When a surface Cu atom (bonded to 11 Cu, and to Si of the adsorbate; 1.2 Å below the adsorbate-free surface's top heavy atom) beside the adsorbed product of the step SiH2Cl2 → SiH2Cl* + Cl* on pristine copper (110) substrate (at a coverage of 0.93/nm²) is calculated with RPBE ΔSCF on r²SCAN+rVV10 geometries (remark: its lab check passed, but had no case like this; the product may have lower forms), the BE(Cu 2p3/2) relative to the Fermi edge with single-line experimental calibration is 933.09 eV and the XPS chemical shift of Cu 2p3/2 from the substrate component is 0.28 eV.